Computed values

MgZn2Cd2HgTe6 (Cm) | HSE06 | E<sub>f</sub> -0.60 eV/atom
CsTaI<sub>6</sub> (C2/c), neutral tantalum vacancy defect (v<sub>Ta</sub>), supercell size: 32 atoms | r2SCAN | calculated energy gap between occupied and unoccupied states 0.000 eV
FeSi-type PdAl, ruthenium-for-palladium substitution (Ru<sub>Pd</sub>), 1 in every 16 substituted | HSE06 | ΔE<sub>sub</sub> 1.07 eV
alpha-UOF<sub>4</sub>, neutral oxygen vacancy defect (v<sub>O</sub>), relative to the pure elements, supercell of 36 atoms | SevenNet-0 (machine-learned potential) | formation energy E<sub>f</sub> 0.71 eV
AgBi<sub>2</sub>S<sub>3</sub>Cl (P2<sub>1</sub>/m), (010) face, 4.0 Å slab | PBEsol | mean distance to the closest neighbouring atom 2.467 angstrom | vertical distance between the film's topmost and bottommost nuclei 2.989 angstrom | separation of the closest pair of atoms 2.372 angstrom
Cu3AsS4 (I-42m), Ga substituting for As, 1 in 5 | r2SCAN+SOC (remark: doubtful: it includes the strain energy of another functional's geometry) | ΔE<sub>sub</sub> -1.92 eV
B2 VRu (Pm-3m), rhodium-for-vanadium substitution (Rh<sub>V</sub>), 1 in every 16 substituted | r2SCAN | near-Fermi-level density of states (DOS, window half-width ≈ 0.4 eV) 1.136 states/eV per atom
MgZr<sub>2</sub>N<sub>3</sub> (Pnma), zinc-for-magnesium substitution (Zn<sub>Mg</sub>), 1 in every 8 substituted | PBEsol | ΔE<sub>sub</sub> 2.35 eV
ordered ZrBr<sub>1.5</sub>Cl<sub>1.5</sub> (P-62m), sulfur-for-bromine substitution (S<sub>Br</sub>), 1 in every 9 substituted | vdW-DF-cx | calculated largest gap near E<sub>F</sub> 0.680 eV | calculated energy gap between occupied and unoccupied states 0.000 eV
Ba<sub>2</sub>MoO<sub>4</sub> (I4/mmm), neutral molybdenum vacancy defect (v<sub>Mo</sub>), relative to the pure elements, supercell of 35 atoms | r2SCAN | formation energy E<sub>f</sub> 1.04 eV
RbKHgTe (F-43m), Sr substituting for K, 1 in 8 | HSE06 (remark: doubtful: it includes the strain energy of another functional's geometry) | ΔE<sub>sub</sub> 0.10 eV
Ti8Al3 (C2/m), neutral Ti vacancy (site 1 of 4), 33-atom cell | TM | near-Fermi-level density of states (DOS, window half-width ≈ 0.4 eV) 1.091 states/eV per atom
AgZnGa, (11-20) thin film, ≈9 Å thick, Ag → Au substitution at the outermost Ag sites | BEEF-vdW (remark: doubtful) | near-Fermi-level density of states (DOS, window half-width ≈ 0.2 eV) 0.292 states/eV per atom
Zr<sub>4</sub>PtCu, (100) thin film, approximately 10 Å thick | MS-B86bl | vacuum work function 3.12 eV
Nb<sub>2</sub>WB<sub>6</sub> (R-3m) | PBEsol | near-Fermi-level density of states (DOS, window half-width ≈ 0.4 eV) 0.385 states/eV per atom | mixing enthalpy with respect to P6/mmm NbB<sub>2</sub> and P6/mmm WB<sub>2</sub> -6.358 meV atom⁻¹
Zr<sub>4</sub>IrGa (I422), neutral zirconium vacancy defect (v<sub>Zr</sub>), relative to the pure elements, supercell of 24 atoms | r2SCAN | formation energy E<sub>f</sub> 3.16 eV
LaAlO (P4/nmm) | N12 | near-Fermi-level density of states (DOS, window half-width ≈ 0.4 eV) 0.469 states/eV per atom
Hf4MnRh3 (P4/mmm), (110) surface, 4.5 Å film | MACE-MPA-0 (machine-learned potential) | surface energy per unit area 1.58 J/m^2
Mg<sub>2</sub>Pb<sub>3</sub>S<sub>3</sub>Se<sub>2</sub> (Cm), neutral lead vacancy defect (v<sub>Pb</sub>) (site 2 of 3), relative to the pure elements, supercell of 30 atoms | LDA (remark: doubtful: it includes the strain energy of another functional's geometry) | formation energy E<sub>f</sub> 2.41 eV
Ni<sub>6</sub>BSn<sub>2</sub> (Fm-3m) | r2SCAN+rVV10 | average volume per atom 11.8 Å³/atom
MnIr<sub>3</sub> (P-6m2) | MS1 | near-Fermi-level density of states (DOS, window half-width ≈ 0.2 eV) 0.840 states/eV per atom | mean Fermi velocity ⟨v<sub>F</sub>⟩ 4.883 10⁵ m/s
TiVGe (P4/nmm) | MACE-MPA-0 (machine-learned potential) | C<sub>44</sub> 81.67 GPa | Poisson's ratio (Hill) 0.296
CaTa<sub>2</sub>O<sub>6</sub> (C2/m), (010) face, 3.8 Å slab | r2SCAN+D3(BJ)-ATM | calculated minimum direct band gap 3.914 eV
NbAu<sub>2</sub>Zn<sub>3</sub> (P4/mmm) | HSE06 (remark: doubtful: it includes the strain energy of another functional's geometry) | E<sub>f</sub> -0.18 eV/atom
GaAl3N2P2 (P3m1), (11-20) surface, 7.0 Å film | HSE06 | E<sub>vac</sub> − E<sub>CBM</sub> 3.47 eV
Li<sub>3</sub>CuCl<sub>4</sub> (R3m), neutral chlorine vacancy defect (v<sub>Cl</sub>) (site 3 of 4), supercell size: 32 atoms | WC | calculated energy gap between occupied and unoccupied states 0.535 eV
1T'-TaTe<sub>2</sub>, titanium-for-tantalum substitution (Ti<sub>Ta</sub>) (site 1 of 2), 1 in every 9 substituted | HSE06+D3(BJ) (remark: doubtful: it includes the strain energy of another functional's geometry) | ΔE<sub>sub</sub> -0.65 eV
CaInAlS<sub>4</sub> (Cmcm), neutral hydrogen interstitial defect (H<sub>i</sub>), relative to the pure elements, supercell of 28 atoms | TM (remark: doubtful: it includes the strain energy of another functional's geometry) | formation energy E<sub>f</sub> 1.08 eV
ScAg<sub>8</sub> (I4/mmm), (110) face, 12.2 Å slab | PBEsol | vacuum work function 4.25 eV
Cd3ZnHgSeTe4 (Pm) | PET-MAD-S 1.6 (machine-learned potential) | E<sub>f</sub> -0.53 eV/atom
orthorhombic CoRhCu2Al4 (Cmm2) | r2SCAN | near-Fermi-level density of states (DOS, window half-width ≈ 0.4 eV) 0.130 states/eV per atom | mixing enthalpy with respect to Cmme RhCuAl<sub>2</sub> and Cmme CoCuAl<sub>2</sub> 9.780 meV atom⁻¹
TiRh<sub>3</sub> (Pm-3m), yttrium-for-rhodium substitution (Y<sub>Rh</sub>), 1 in every 24 substituted | HSE06 | ΔE<sub>sub</sub> 1.18 eV